{"formula": "acac adsorbed on Rh(111)", "case": "acac: acetylacetonate", "xc": "r2SCAN+rVV10//rev-vdW-DF2", "remark": "the same calculation in rev-vdW-DF2 missed its lab check; the slab's lower magnetic state isn't used", "energy of formation from CH4(g), H2O(g) and H2(g) [eV]": 4.42}
{"formula": "gaseous Al(py)Cl3", "case": "from the crystal with space group P21/c, 4 formula units per primitive cell, hypothetical packing copied from the Ga analogue", "xc": "rev-vdW-DF2", "permanent electric dipole moment (μ) [D]": 9.12, "average Al–Cl bond length [Å]": 2.126, "average Al–N bond length [Å]": 1.988}